IrAl₃ (space group P6₃/mmc, #194), V_AlV_Ir by RPBE + transition-state theory with r2SCAN vibrations (remark: the same calculation in r2SCAN missed its lab check on diffusion in compounds; a lower path may exist; the crystal distorts easily, so it may depend on the cell) -> log10 of the defect's own diffusion coefficient in cm²/s at 300 °C (in the basal plane) -25.3
Al3Ni (space group Pnma), Ni on Al's site paired with one Al vacancy by RPBE + transition-state theory with r2SCAN vibrations (remark: the same calculation in r2SCAN missed its lab check on diffusion in compounds; its lowest form is Ni vacancy plus 2 × Ni on Al's site; a lower path may exist) -> log10 of the defect's own diffusion coefficient in cm²/s at 300 °C (along a) -10.2
Sc adatom on the Al/Sc-terminated (111) surface of Cu3Au-type Al₃Sc, bulk-truncated surface by r2SCAN + transition-state theory with r2SCAN vibrations (remark: this method missed its lab check on pure metals' adatoms) -> log10 of the defect's own diffusion coefficient in cm²/s at 300 °C -5.9, log10 of the surface mass-transport diffusivity δD in cm³/s at 100 °C (stoichiometric crystal) -38.3, log10 of the surface mass-transport diffusivity δD in cm³/s at 300 °C (stoichiometric crystal) -28.2, log10 of the surface mass-transport diffusivity δD in cm³/s at 400 °C (stoichiometric crystal) -25.3
Zr monovacancy on the mixed Si–Zr termination of C49-phase ZrSi₂(001), bulk-truncated surface by RPBE + transition-state theory with r2SCAN vibrations (remark: the same calculation in r2SCAN missed its lab check on pure metals' adatoms; its lowest form is Si vacancy plus Si on Zr's site; a lower path may exist; a lower form of the defect may exist; may not be converged with the cell's size; this ideal face wouldn't be stable in equilibrium; an unusually large prefactor, for which the harmonic approximation is untested) -> log10 of the defect's own diffusion coefficient in cm²/s at 300 °C (along [100]) -19.0, log10 of the surface mass-transport diffusivity δD in cm³/s at 100 °C (along [100], stoichiometric crystal) -41.9, log10 of the surface mass-transport diffusivity δD in cm³/s at 300 °C (along [100], stoichiometric crystal) -30.0, log10 of the surface mass-transport diffusivity δD in cm³/s at 400 °C (along [100], stoichiometric crystal) -26.6
AlCu (space group C2/m, #12), interstitial Al (Alᵢ), beta = 125° by PBEsol + transition-state theory with r2SCAN vibrations (remark: the same calculation in r2SCAN missed its lab check on diffusion in compounds; its lowest form is Al on Cu's site plus Cu interstitial) -> log10 of the defect's own diffusion coefficient in cm²/s at 300 °C (along c) -10.7
Ru₂Si (space group Pnma, #62), Si monovacancy (V(Si)) by PBEsol + transition-state theory with r2SCAN vibrations (remark: the same calculation in r2SCAN missed its lab check on diffusion in compounds; its lowest form is Ru vacancy plus Ru on Si's site) -> log10 of the defect's own diffusion coefficient in cm²/s at 300 °C (along b) -18.2
calcium vacancy defect on the Ca-terminated (100) surface of Al₂Ca (Strukturbericht C15), most stable termination, unreconstructed by RPBE + transition-state theory with r2SCAN vibrations (remark: the same calculation in r2SCAN missed its lab check on pure metals' adatoms; this ideal face wouldn't be stable in equilibrium) -> log10 of the defect's own diffusion coefficient in cm²/s at 300 °C (along the slower of two perpendicular surface axes) -12.9
OsAl (space group Pm-3m), Os-Al divacancy by PBEsol + transition-state theory with r2SCAN vibrations (remark: the same calculation in r2SCAN missed its lab check on diffusion in compounds; its lowest form is 2 × Os vacancy plus Os on Al's site; a lower path may exist; an unusually large prefactor, for which the harmonic approximation is untested) -> log10 of the defect's own diffusion coefficient in cm²/s at 300 °C -25.6